{"formula": "amorphous InGaZnO4 of low density (4.75 g/cm³)", "case": "H atom (neighbours Zn at 1.76 Å (which has 3 O), Zn at 1.78 Å (4 O); nearest O at 2.26 and 2.35 Å) with the most spin in its sphere at interstitial H (charge 0; as H on metal; nearest metals Zn at 1.8 Å, Zn at 1.8 Å, In at 2.7 Å, Ga at 2.9 Å and In at 3.1 Å)", "xc": "HSE06 on r2SCAN geometries", "remark": "a learned potential made the glass; the structure isn't a minimum in HSE06; this form is never the stable one in HSE06", "isotropic ¹H hyperfine coupling [MHz]": 846, "principal ¹H hyperfine value (smallest in size) [MHz]": 842, "principal ¹H hyperfine value (middle in size) [MHz]": 846, "principal ¹H hyperfine value (largest in size) [MHz]": 851}